Formula, System, Method, Remark, "Log10 of the prefactor in s⁻¹ (including the zero-point term, 25 °C)", "Log10 of the rate constant in s⁻¹ (once the molecule is beside the bond, 400 °C)", "Log10 of the rate per bond in s⁻¹ (in equilibrium with the gas at 1 bar, 400 °C)", "Log10 of the prefactor in s⁻¹ (including the zero-point term, 400 °C)", "Log10 of the rate constant in s⁻¹ (once the molecule is beside the bond, 900 °C)", "Log10 of the rate per bond in s⁻¹ (in equilibrium with the gas at 1 bar, 900 °C)"
"hydrogenated amorphous silicon carbonitride (a-SiCN:H, 39 at.% H, Si36N22C28H54 cell)", "reaction Si-C + H2O → Si-OH + H-C of one molecule with one Si-C bond, at one 1.89 Å bond picked for a low product, with the attacked Si bonded to 1 H, 1 N and 2 C, and the leaving C to 1 H and 3 Si at angles of 90°, 110° and 146° to the bond", transition-state theory on r2SCAN+rVV10, not checked against measurements; the glass is a bond-switching model; no tunnelling or back reaction, 12.5, -2.0, -4.4, 11.2, 3.2, 0.0